Calculated properties

We ran r²SCAN ΔSCF on the O atom (of those within 4 Å) whose 1s level changes most at an O vacancy holding two H (charge 0) in amorphous InGaZnO_x (In/Ga/Zn molar ratio 1/3/2) (remark: not checked against measurements; a learned potential made the glass; some sites aren't minima in HSE06; some sites include a lasting rearrangement of the glass) and found that its core-level O 1s binding-energy shift (relative to its element's mean in the defect-free film, mean over 8 sites) is -0.27 eV, its core-level O 1s binding-energy shift (relative to its element's mean in the defect-free film, lowest of 8 sites) is -1.13 eV, its core-level O 1s binding-energy shift (relative to its element's mean in the defect-free film, highest of 8 sites) is 0.41 eV and its scatter (1σ) of the core-level O 1s binding-energy shift (over 8 sites) is 0.43 eV.